With HSE, we obtain for interstitial H near the interface of amorphous Al2O3 on amorphous InGaZnO4 (5.2 Å into the amorphous Al2O3 from interface 2, bonded to 1 O at charge +1, bonded to 3 Al at charge -1) (remark: one site in one model; shallow levels aren't counted) a q for E_VBM ≤ EF ≤ E_CBM in a-InGaZnO4 of 1 e.
Calculations on a freestanding 1.29-nm-thick (100)-oriented thin film of nickel monoaluminide in Pm-3m (9 atomic layers, Al-terminated on both sides, ordered O adlayer of 6.1 atoms/nm² on the top surface, T = 300 K, transport along [010]) with r²SCAN (remark: not checked against measurements) yield a ballistic Landauer conductance per width of 13.3 G₀/nm, a ballistic Landauer conductance per cross-sectional area G/A of 0.802 ×10¹⁵ S/m², a ratio of ballistic conductance per cross-sectional area to that of the bulk of 0.812, a σ/σ_bulk (same constant τ) of 0.631 and a fraction of the adsorbate-free film's ballistic conductance along the same lattice direction of 0.866.
Calculations on the reaction [Ce(H2O)8]³⁺ + NH2OH ⇌ [Ce(NH2OH)(H2O)7]³⁺ + H2O in aqueous solution (ligand, in any protonation state: hydroxylamine) with r²SCAN-D4/SMD//B3LYP-D4 with no outer waters (remark: the same calculation in ωB97M-V/SMD missed its lab check; the method's mean absolute error on like measurements is 8.8 log units; Ce's f orbital was held fixed, which can move it by several kJ/mol) yield a log10 of the complex formation constant at 25 °C of 1.4.
Calculations on Cl_i defect in amorphous In-Ga oxide, cation ratio In:Ga = 1:2 (site where it sits as a chloride ion in charge state -1, Cl bonded to two Ga atoms at 2.27 and 2.61 Å, EF at the CBM, relative to ½Cl2) with HSE06 (relaxed in HSE06) (remark: a learned potential made the glass; not checked against measurements; one site in one model) yield a defect formation energy E^f[X^q] for q = -1 of -0.53 eV.